crystal, case, functional, remark, "BE relative to a free NH radical (positive = bound), charge state 0 initial and final [eV]"
an O vacancy with added NH near the interface of amorphous SiO2 on amorphous InGaZnO4 (model 2), 0.5 Å into the amorphous InGaZnO4 from interface 2, r2SCAN meta-GGA, one site in one model; not checked against measurements, 5.95